First-principles data

At the r2SCAN+rVV10 level, Cs₃As (space group Pm3̄m, No. 221) shows a net magnetic moment of 0.00 μB per atom. According to r2SCAN meta-GGA, Ta₂Fe (space group I4/mcm, No. 140) (no spin) has a shear modulus of 62 GPa and a Young's modulus of 171 GPa. At the r2SCAN+rVV10 level, Na₂NiC₂ (space group P3̄m1, No. 164) shows a density of 2.60 g/cm³, an energy above competing phases of 103 meV/atom and a cohesive energy of 4.42 eV/atom. At the r2SCAN+U+rVV10 level, MnBr2 (space group P-3m1) shows a density of 4.42 g/cm³. In the lab, it shows a density of 4.385 g/cm³ (298 K, specific gravity 25/4 C). At the r2SCAN meta-GGA level, Li₄Zn₂Al₄Si₅ (space group I4̄, No. 82) shows a density of 2.63 g/cm³, a cohesive energy of 3.29 eV/atom and a states at Fermi level of 0.10 per eV per atom. At the r2SCAN meta-GGA level, NaCa2GdS4 (space group I4/mmm) shows a density of 3.53 g/cm³, an energy above competing phases of 13 meV/atom and a cohesive energy of 4.90 eV/atom. According to r2SCAN+rVV10, FePS₄ (space group P4̄2m, No. 111) has a net magnetic moment of 0.00 μB per atom. According to DFT-LDA, MgSnF₆ (space group Fm3̄m, No. 225) has a net magnetic moment of 0.00 μB per atom.